When the reaction MoCl5 → MoCl4* + Cl* at a full inhibitor layer of (dimethylamino)trimethylsilane (bound by SiMe3(NMe2) + H* → SiC3H9* + C2H7N; 2.7 per nm²), less one molecule per cell, on amorphous WO3 with 4.1 OH per nm² (a model of tungsten's native oxide) (1.46 nm² cell) is calculated with r2SCAN+rVV10 (remark: not checked against measurements; one patch of a glass that a learned potential made), the reaction energy with the products still adsorbed, referenced to the separated reactants is -1.01 eV.

We ran r2SCAN on carbon at the oxygen position adjacent to potassium at an interstitial site in alpha-quartz SiO2 in P3_221, No. 154 (charge +2, C1 symmetry, local vibrational mode: the only one, in a phonon gap) (remark: its lab check passed, but had no case like this; may lie within the host's longitudinal optical band) and found that its harmonic frequency is 908 cm⁻¹.

We ran HSE06 on H_i defect in amorphous In-Ga-Zn oxide, cation ratio In:Ga:Zn = 1:4:1 (remark: a learned potential made the glass; not checked against measurements; the RPA puts such levels lower in energy; some of its traps are shallow in r2SCAN, and may ionise in a larger cell) and found that its sample-to-sample standard deviation of the +1/-1 charge-state transition level, between the ground-state sites of each charge is 0.14 eV.

When zinc at an interstitial site in tetragonal ZrO2 (with the pure elements as reservoirs) is calculated with rev-vdW-DF2 with HSE06 band edges (remark: a lower state may be missing; not checked against measurements), the defect formation energy at mid-gap is 2.16 eV and the thermodynamically stable charge state at EF = E_VBM + Eg/2 is 2 e.

When a Zn atom (bonded to 4 O at 1.88 to 2.02 Å) in amorphous gallium zinc oxide with an atomic Ga:Zn ratio of 2:1 (defect-free, quenched sample 1) is calculated with HSE06 on r2SCAN geometries (remark: such values missed their lab check; a learned potential made the glass), the ⁶⁷Zn quadrupole coupling C_Q (eQV_zz/h) is -22.8 MHz.

When the added Ni atom (originally bonded to 3 Ni) carrying 1 hfac on Ni(111) surface with an adatom (1.30 nm² cell) is calculated with r2SCAN+rVV10, the atomic charge of Ni from Bader analysis is 0.65 e, the net Bader charge of all ligands is -1.52 e, the outward shift of the Ni atom is -0.02 Å, the shortest Ni–surface bond length is 2.20 Å and the CN of Ni to the surface (remaining bonds, excluding ligands) is 3.

When a full inhibitor layer of pentanenitrile (bound by BuCN + H* → C5H10N*) on OH-terminated amorphous Al2O3 (7.2 OH nm⁻²) (1.11 nm² cell, 4.5 molecules per nm²) is calculated with optB88-vdW//r2SCAN+rVV10 (remark: r2SCAN+rVV10 missed its lab check on layers' densities and losses; one patch of a glass that a learned potential made; sensitive to the site; the slab has a lower form; this layer may not form), the reaction energy per molecule, averaged over the layer is -1.18 eV and the ΔEr of re-attaching the weakest-held molecule is -0.91 eV.

We ran LAK on r2SCAN geometries on an O atom (bonded to 1 In, 2 Ga and 1 Zn; 3.96 Å from the defect) at interstitial H (charge +1; as a hydroxyl; nearest metals Zn at 2.5 Å, Zn at 2.5 Å, In at 2.7 Å, Ga at 3.0 Å and Ga at 3.0 Å) in amorphous InGaZnO4 cooled from the melt at 270 K/ps (remark: such values missed their lab check; a learned potential made the glass) and found that its C_Q(¹⁷O) is 2.04 MHz.

We ran HSE06 + transition-state theory with a kT/h prefactor on oxygen vacancy (V_O) close to the interface between amorphous HfO2 and amorphous InGaZn4O7 (0.2 Å into the amorphous HfO2 from interface 1, total charge +2, reaction: H in the O vacancy + H on a nearby anion → the vacancy + H2) (remark: one path at one site in one model; may include a change elsewhere in the stack; not checked against measurements) and found that its base-10 logarithm of the zero-point-corrected forward rate in s⁻¹ at 125 °C is 1.5, its base-10 logarithm of the zero-point-corrected forward rate in s⁻¹ at 400 °C is 6.4, its log10 of the ZPE-corrected reverse rate constant in s⁻¹ at 125 °C is -1.8 and its log10 of the ZPE-corrected reverse rate constant in s⁻¹ at 400 °C is 4.4.

When the reaction MoH2Cp2* → MoHCp2* + H* on Si-terminated tetragonal MoSi2(112) precovered with 15.7 Si per nm² (1.65 nm² cell) is calculated with rev-vdW-DF2 (remark: this method missed its lab check on clean surfaces' barriers; the barrier may be far too high, as the path may not begin at the reactant's lowest pose; the search may have missed a lower arrangement of the layer; the layer is metastable), the apparent activation energy relative to the gas-phase reactant is -0.58 eV.

When the coincidence interface of Ru(0001) with bcc Ta(110) (matched at 6:5 surface cells, rotated by 19.5°, Ta strained by 0.2% and -1.8%) is calculated with RPBE (remark: the same calculation in r2SCAN missed its lab check; an idealized interface), the interfacial work of adhesion is 4.46 J/m2.

When the reaction Si2Cl6 → Si2Cl6* (between the inhibitors) at a full inhibitor layer of (dimethylamino)trimethylsilane (bound by SiMe3(NMe2) → SiC5H14N* + ½ H2; 2.0 per nm²) on bare W(110) surface (1.48 nm² cell) is calculated with r2SCAN+rVV10 (remark: not checked against measurements; the inhibitors move aside, over an unknown barrier; the top may be a constrained point on the way into the layer), the TS energy relative to separated reactants is 0.74 eV and the Ea from the adsorbed state is 1.22 eV.

We ran ωB97X-D3(BJ) on gaseous TeO2(OH)2 (name: dihydroxodioxotellurium) and found that its ZPVE is 0.905 eV, its minimum harmonic frequency ω_min is 169 cm⁻¹ and its maximum harmonic wavenumber ν̃_max is 3817 cm⁻¹.

We ran LC-ωPBE-D3(BJ)/SMD//B3LYP-D4 on HF2⁻ attack on a Si(GeH3)(OH)2-GeH3 cluster representing SiGe with Si–Ge bond rupture in aqueous medium (no further explicit waters, etchant at 1 mol/L, associative path) (remark: this method missed its lab check; with so few waters the separated reactants lie too high, so the etchant seems too reactive) and found that its free energy of the pre-reaction complex with respect to the isolated reactants at 25 °C is 2.6 kJ/mol, its activation free energy from the separated reactants to the first transition state (Si–F bond formation) at 25 °C is 43.6 kJ/mol, its relative free energy ΔG of the adduct IM1 at 25 °C (separated reactants taken as zero) is 22.8 kJ/mol, its G(TS2) − G(separated reactants) for the Si–Ge bond-breaking step at 25 °C is 43.5 kJ/mol, its ΔG of the second intermediate vs. separated reactants (bond broken, new group bound to the center, 25 °C) is 33.2 kJ/mol and its TS3 Gibbs energy vs. free reactants (2 H transfers, 25 °C) is 28.8 kJ/mol.

We ran ωB97M-V without VV10//ωB97X-D3(BJ) on gaseous MoClBr4 (name: tetrabromochloromolybdenum) and found that its dipole moment is 1.54 D.

We ran PBE0-D3(BJ)//ωB97X-D3(BJ) on the reaction Si(GeH3)F3(g) → Si(GeH3)F2(g) + F(g) (remark: not checked against measurements) and found that its D_0 is 6.54 eV.

When oxygen vacancy (V_O) close to the interface between amorphous SiO2 and amorphous InGaZnO4 (1.2 Å into the amorphous InGaZnO4 from interface 2, total charge +1, reaction: H in the O vacancy → the vacancy + H on a nearby anion) is calculated with HISS + transition-state theory with a kT/h prefactor (remark: one path at one site in one model; not checked against measurements), the base-10 logarithm of the zero-point-corrected forward rate in s⁻¹ at 125 °C is 0.3 and the base-10 logarithm of the zero-point-corrected forward rate in s⁻¹ at 400 °C is 5.7.

We ran HSE06-D3(BJ)//r2SCAN+rVV10 on the reaction O-H* + HfCp(NMe2)3 → O-Hf(C5H5)(NMe2)2* + HNMe2 (HfCp(NMe2)3 = (cyclopentadienyl)tris(dimethylamido)hafnium) at a full inhibitor layer of methanesulfonic acid (bound by MeSO3H + OH* → CH3SO3* + H2O; 4.2 per nm²), less one molecule per cell, on OH-terminated amorphous HfO2 (6.7 OH nm⁻²) (1.19 nm² cell) (remark: not checked against measurements; one patch of a glass that a learned potential made; the reference layer relaxed to a lower form) and found that its E(separated products) − E(separated reactants) is 0.28 eV.

We ran RPBE//r2SCAN+rVV10 on the reaction C2H5O* + H2O → EtOH + OH* at a full inhibitor layer of ethanol (bound by EtOH → C2H5O* + ½ H2; 4.7 per nm²) on bare Cu(111) surface (1.48 nm² cell) (remark: r2SCAN+rVV10 missed its lab check on layers' densities and losses; includes a rearrangement of the surface) and found that its Ea from the adsorbed state is 0.13 eV.

When gaseous HfBr2 is calculated with PBE0-D3(BJ), the interatomic distance between the central hafnium atom and the bromine atom of the ligand is 2.460 Å, the intrinsic atomic orbital charge on the central Hf is 0.67 e and the Bader charge of the central Hf atom is 1.31 e.

When the gas-phase dissociative electron attachment e⁻ + Rh(C5Me5)(C2H4) → Rh(C5Me5)⁻ + C2H4 is calculated with B2GP-PLYP-D3(BJ)//ωB97X-D3(BJ) (remark: not checked against measurements), the thermochemical threshold Eth(0 K) is 1.85 eV.

We ran rev-vdW-DF2//r2SCAN+rVV10 on the etch step *Pt + *OH + HF(g) → *Pt-F + H2O(g) (HF turning OH into H2O; once the site has reacted with 1 HF) on Pt(111), with a quarter layer of O in fcc hollows (2×2) (1.07 nm² cell) (remark: not checked against measurements; a lower path may exist; its electronic state is in doubt) and found that its intrinsic activation energy (relative to the adsorbed reactant) is 0.08 eV, its TS energy relative to separated reactants is -0.32 eV, its reverse reaction barrier with the products still adsorbed is 0.49 eV and its Ea,overall (largest rise from any state to a later one, incl. desorption) is 1.30 eV.

When the etch step (*N)2(*NH)Si(NH2) + HF(g) → (*N)2SiF(NH2)···*NH2 (HF adding across the Si-N back bond (to *NH), with a neighbouring group of the surface as the proton's relay) on a-Si3N4 surface model with 4.3 NH2 sites and 4.3 NH sites per nm² (at the Si that starts bonded to N at 1.71, N at 1.71, N at 1.81 and N at 1.85 Å, 1.16 nm² cell) is calculated with rev-vdW-DF2//r2SCAN+rVV10 (remark: not checked against measurements; its edge-sharing tetrahedra may be unusually reactive; one patch of a glass that a learned potential made; one site of one small amorphous model; other bonds change too; the surface is metastable, as it has a lower form), the reaction energy from separated reactants to product is -2.71 eV.

We ran r2SCAN+rVV10 on a substrate-free film of 16 cation planes cut parallel to (210) from a halite-type MgO crystal (Fm-3m) (2×1 cell, with 4 H2O taken up on each face per 39 Å² cell) (remark: not checked against measurements) and found that its relative change in interlayer spacing from the bulk value for cation layers 7 and 8 (layer 1 at the surface, mean of the two faces) is -0.3 % and its relative change in interlayer spacing from the bulk value for cation layers 8 and 9 (layer 1 at the surface, mean of the two faces) is 0.2 %.

When Lu in place of Al at the 180° domain wall on (21-30) in wurtzite AlN (an IDB* with a kink every 2½ cells, whose step moves those kinks, charge 0, one defect per 82 Å² of wall) is calculated with PBEsol on r2SCAN+rVV10 geometries (remark: not checked against measurements), the barrier to the wall stepping through the defect in the more favourable direction is 0.750 eV, the migration barrier for the domain-wall step through the defect, harder direction is 0.772 eV, the overall DW propagation barrier across the defect site (easier direction) is 1.038 eV, the overall activation energy for the domain wall to cross the defect, harder direction is 1.064 eV and the intrinsic domain-wall motion barrier (no defect) for the same wall area is 0.940 eV.

We ran ωB97M-V/C-PCM//B3LYP-D4 on the aqueous cleavage of the Si-O bond of Si(OH)2F-OSi(OH)3 (a cluster model of SiO2) by H3PO4 with H3O⁺ (3 further explicit waters, etchant at 1 mol/L, its parts already together, associative path) (remark: this method missed its lab check) and found that its free energy of the pre-reaction complex with respect to the isolated reactants at 25 °C is 5.6 kJ/mol, its activation free energy from the separated reactants to the first transition state (Si–O bond formation) at 25 °C is 46.4 kJ/mol, its relative free energy ΔG of the adduct IM1 at 25 °C (separated reactants taken as zero) is 39.7 kJ/mol, its ΔG of TS2 vs. separated reactants (H transfer, 25 °C) is 62.4 kJ/mol, its Gibbs free energy change from the separated reactants to the second intermediate, an adduct, at 25 °C is 49.3 kJ/mol and its Gibbs free energy of TS3 (Si-O bond cleavage) relative to the separated reactants at 25 °C is 50.3 kJ/mol.

We ran PBE0-D3(BJ)//ωB97X-D3(BJ) on the gas-phase dissociative electron attachment e⁻ + Ir(dmae)2 → Ir(dmae)⁻ + dmae (dmae: 2-dimethylaminoethoxo) (remark: not checked against measurements; a ground state's spin is unsure) and found that its thermochemical threshold Eth(0 K) is 4.98 eV.

When one iron atom on an unsupported GaSe monolayer with one selenium vacancy on the upper side is calculated with RPBE on r2SCAN+rVV10 geometries (remark: not checked against measurements; a trap on the path costs more to leave; from below, a trap on the path costs more to leave; leaving the opening costs more), the through-layer migration barrier for an atom landing on the upper face, relative to its landing site is 1.06 eV and the energy barrier for penetration through the sheet from below, measured from the landing site is 0.31 eV.

We ran optB88-vdW//rev-vdW-DF2 on CHCHO adsorbed on the Mo(111) surface (remark: the same calculation in rev-vdW-DF2 missed its lab check) and found that its formation energy relative to CH4(g), H2O(g) and H2(g) is 0.86 eV.

When a B atom (in B2H6; bonded to 3 H, and to Si of the surface) of reacted B2H6 (rearranged) on p(2×2) asymmetric-dimer reconstruction of clean Si(100) (coverage 0.85 per nm²) is calculated with HSE06 ΔSCF on r2SCAN+rVV10 geometries (remark: not checked against measurements; other products may be lower), the B 1s core-electron binding energy shift (ΔCEBE) relative to B bound to 4 H and B in an isolated B2H6 molecule is -3.41 eV.

We ran ωB97M-V without VV10//ωB97X-D3(BJ) on gaseous BaF2 (name: barium difluoride) and found that its dipole moment is 6.66 D.

When sulfur at the nitrogen position in wurtzite AlN (charge +1, no free-carrier scattering, 1e20 defects/cm³, averaged over directions) is calculated with PBEsol (partly with r2SCAN force constants) + T-matrix and Boltzmann transport (remark: the same calculation in r2SCAN missed its lab check on dopants that give free carriers; the defect's scattering is probably a little low), the κ_lat at 300 K with boundary scattering (L = 20 nm) is 28.1 W/m-K, the κ_lat at 300 K with boundary scattering (L = 100 nm) is 59.4 W/m-K and the κ_lat at 300 K with boundary scattering (L = 1000 nm) is 107 W/m-K.